1. rhombohedral BiI3 (R-3), point defect Va_{I}: DD-RSH-CAM (remark: further charges may be stable) E(+1/−1) - E_VBM 2.01 eV, E_CBM - E(+1/−1) 1.50 eV